HfO2 in space group Pca2₁ (No. 29), (111) layer biaxially strained by +1% | r²SCAN+rVV10 | mean Bader charge of Hf: 2.73 e | mean Bader charge of O: -1.37 e